Task: estimate the optB88-vdW result for TiSi<sub>3</sub>O<sub>8</sub> [P2/m, No. 10].
Answer: effective mass of electrons 1.12 m_e

Task: estimate the OFR2 result for ordered AlP<sub>0.5</sub>As<sub>0.5</sub> [Pmn2<sub>1</sub>, No. 31] (uniaxial strain ∥ [010]: -2.4%).
Answer: effective mass of electrons 0.34 m_e

Q: What does PBEsol give for Ba<sub>2</sub>La<sub>2</sub>Cu<sub>2</sub>Se<sub>3</sub>S<sub>3</sub> [Pm, No. 6] ((001) biaxial strain, ε = +3%)?
A: The effective mass of electrons is 0.65 m_e.

Task: estimate the rSCAN result for NaAlSiSe<sub>4</sub> [I-4, No. 82] (remark: doubtful).
Answer: effective mass of electrons 1.51 m_e

Task: estimate the LAK result for Y2ScGaN4 [C2/m].
Answer: effective mass of electrons 0.34 m_e

Q: What does PBEsol give for BeCd<sub>4</sub>Te<sub>5</sub> [I-4, No. 82]?
A: The effective mass of electrons is 0.09 m_e.

Task: estimate the r²SCAN result for Pb<sub>4</sub>SSe<sub>2</sub>Te [P4mm, No. 99].
Answer: effective mass of electrons 0.64 m_e

Q: What does r²SCAN give for InGa<sub>2</sub>Al<sub>3</sub>As<sub>6</sub> [P3m1, No. 156] (uniaxial strain ∥ [11-20]: -1.6%)?
A: The effective mass of electrons is 0.16 m_e.

Q: What does r²SCAN give for ZnN<sub>6</sub> [C2, No. 5] (under biaxial strain of -3% in the (001) plane, other dimensions fixed) (remark: doubtful)?
A: The effective mass of electrons is 0.96 m_e.

Task: estimate the r²SCAN result for ordered Hf<sub>0.5</sub>Zr<sub>0.5</sub>O<sub>2</sub> [Pc, No. 7].
Answer: effective mass of electrons 1.95 m_e

Q: What does LDA give for zirconium trisulfide [Cmcm, No. 63] (under 1.5 GPa pressure)?
A: The effective mass of electrons is 0.70 m_e.

Q: What does PBEsol give for 2H-LiTaS2 [P63/mmc] (-1.5% uniaxial strain along [1-100], other dimensions held) (remark: doubtful)?
A: The effective mass of electrons is 0.45 m_e.

Task: estimate the r²SCAN result for SrCaLa4O8 [Amm2].
Answer: effective mass of electrons 0.91 m_e

Task: estimate the r2SCAN+D3(BJ) result for bismuth selenoiodide [P2<sub>1</sub>/m, No. 11] ((100) biaxial strain, ε = -0.5%).
Answer: effective mass of electrons 0.25 m_e

Task: estimate the r²SCAN result for Rb<sub>2</sub>PbTe<sub>2</sub> [Ibam, No. 72] (remark: doubtful).
Answer: effective mass of electrons 0.93 m_e

Task: estimate the r2SCAN+SOC result for Rb<sub>2</sub>MgCl<sub>2</sub>Br<sub>2</sub> [I4/mmm, No. 139].
Answer: effective mass of electrons 0.38 m_e

Q: What does r2SCAN+rVV10 give for HfSn<sub>2</sub>ZrSe<sub>8</sub> [P3m1, No. 156]?
A: The effective mass of electrons is 0.44 m_e.

Q: What does PBEsol give for K<sub>4</sub>Li<sub>2</sub>AlGaP<sub>4</sub> [I222, No. 23] (under 4 GPa pressure)?
A: The effective mass of electrons is 0.77 m_e.

Q: What does HSE06+D3(BJ) give for CH<sub>7</sub>N<sub>7</sub>O<sub>4</sub> [Pc, No. 7] ((001) biaxial strain, ε = -1%) (remark: doubtful: the cell isn't fully relaxed)?
A: The effective mass of electrons is 6.16 m_e.

Task: estimate the r²SCAN result for Rb<sub>4</sub>O<sub>8</sub>ICl<sub>3</sub> [Imm2, No. 44] (uniaxial strain ∥ [010]: +2%).
Answer: effective mass of electrons 0.86 m_e

Task: estimate the PBEsol+D3(BJ) result for anorpiment (arsenic trisulfide) (under 0.5 GPa pressure) (remark: doubtful: it relaxed to a cell whose proportions differ from the given one's by over 8%).
Answer: effective mass of electrons 0.43 m_e

Q: What does GAM give for Ba<sub>4</sub>Zr<sub>3</sub>O<sub>10</sub> [I4/mmm, No. 139] (under 4 GPa pressure)?
A: The effective mass of electrons is 0.56 m_e.

Task: estimate the MS2 result for Mg<sub>2</sub>RuH<sub>6</sub> [Fm-3m, No. 225] (under 3 GPa pressure).
Answer: effective mass of electrons 0.75 m_e

Q: What does GLLB-SC give for arsenic trioxide [R3m, No. 160] (uniaxial strain ∥ [1-100]: -3%)?
A: The effective mass of electrons is 0.50 m_e.